Computed values

We ran r2SCAN on CoNi4 (I4/m) (+1.5% shear strain between [110] and [001]) and found that its total magnetic moment per atom is 0.95 μ_B/atom.
We ran r2SCAN on Sr3MnFeO7 (Cmmm) and found that its formation energy is -2.56 eV per atom.